Calculated properties

| Compound | Space group | Functional | Density of states within about 0.2 eV of the Fermi level [states/eV per atom] |
|---|---|---|---|
| ZrRuAl2 | Cmcm | LDA (VWN) | 0.887 |